Simulation summary

Calculations on tetragonal K2CuO2 (No. 139) with r²SCAN yield a mean density of states in a window of roughly ±0.2 eV centred on EF of 0.846 states/eV per atom, a spin polarisation near the Fermi level of -100 % and a largest on-site spin moment of 0.411 μB.